Computed values

Formula, Symmetry, Case, Method, Ionization energy [eV]
CuInSeS, Cc, "(110) surface, ending in Cu over S, from the bulk band edges", DFT-r2SCAN, 5.17
tetragonal Mg4TeSe2S, P-4m2, "(114) face, outermost layer Mg2Se, subsurface TeS, from the bulk band edges", r2SCAN+rVV10, 5.82
MgAl2S4, R-3m, "(0001) surface, ending in S over Al, from the bulk band edges", DFT-HSE06, 5.95
monoclinic barium aluminum sulfide Ba2Al2S5, C2/c, "(110) face, outermost layer S, subsurface Ba, from the bulk band edges", DFT-HSE06, 5.98
Ag3InGa2Se6, I-4, "(110) surface, ending in 3 Se over Ag3In2Ga, from the bulk band edges", r2SCAN+rVV10, 5.65
hexagonal sodium barium palladium hydride NaBaPdH3, P63/mmc, "(0001) face, outermost layer a half layer of Na, subsurface BaPdH3, from the bulk band edges", DFT-r2SCAN, 2.65
kyawthuite (BiSbO4), -, "(301) face, outermost layer BiSbO4, subsurface BiSbO4, from the bulk band edges", DFT-r2SCAN, 7.92
orthorhombic tungsten oxide WO3, Pbcn, "(101) face, outermost layer 0.5 W (out of WO), subsurface W0.5O (out of WO), 2 O, 2 O, WO, WO and 2 O, from the bulk band edges", DFT-HSE06, 9.33
monoclinic calcium gallium nitride Ca3Ga2N4, C2/c, "(100) face, outermost layer a half layer of Ca, subsurface CaN, from the bulk band edges", DFT-r2SCAN, 2.12
orthorhombic barium aluminum oxide BaAl4O7, Pmn21, "(100) face, outermost layer a half layer of BaO, subsurface Al, from the bulk band edges", DFT-r2SCAN, 6.05
Cs3NaMo2O8, P-3m1, "(11-20) surface, ending in 2 O over Cs3NaMo2O4, from the bulk band edges", DFT-r2SCAN, 6.96
Ag2GaAlSe4, I-4, "(110) surface, ending in Se over AgGa, from the bulk band edges", r2SCAN+rVV10, 5.81
BaTa2O6, Pbam, "(110) surface, ending in half a plane of Ba over O, from the bulk band edges", DFT-r2SCAN, 4.67
orthorhombic Cu2MgSiS4, Pmn21, "(110) face, outermost layer MgS, subsurface CuS, from the bulk band edges", DFT-r2SCAN, 5.04
monoclinic Ba3MnSb2O9, C2/c, "(001) face, outermost layer a half layer of Mn, subsurface O, from the bulk band edges", DFT-HSE06, 4.29
Bi4Nb2O11, P-1, "(101) surface, ending in 2 O (out of BiO2) over Bi (out of BiO2) and Bi, from the bulk band edges", DFT-HSE06, 6.18
monoclinic barium niobium fluoride BaNbF7, P21/m, "(001) face, outermost layer F, subsurface F, from the bulk band edges", DFT-r2SCAN, 9.80
orthorhombic SnB4S7, Pmn21, "(100) face, outermost layer SnS, subsurface BS2, from the bulk band edges", DFT-r2SCAN, 5.34
LaI3, Cmcm, "(010) surface, ending in I over 2 I, from the bulk band edges", DFT-HSE06, 6.48
rhombohedral thallium niobium vanadium chloride Tl2Nb6VCl18, R-3, "(01-12) face, outermost layer Tl, subsurface Cl, from the bulk band edges", r2SCAN+U, 4.60
orthorhombic LiB13C2, Imma, "(011) face, outermost layer Li, subsurface 2 B, from the bulk band edges", DFT-r2SCAN, 5.58
orthorhombic yttrium chromium sulfide YCrS3, Pnma, "(010) face, outermost layer a half layer of Cr, subsurface S, from the bulk band edges", DFT-HSE06, 5.68
triclinic barium gallium oxide Ba3Ga4O9, P-1, "(010) face, outermost layer Ba, subsurface O, from the bulk band edges", DFT-r2SCAN, 4.46
triclinic Ge5Si11, P1, "(010) face, outermost layer Si, subsurface Ge, Si, Si and Ge, from the bulk band edges", DFT-r2SCAN, 4.61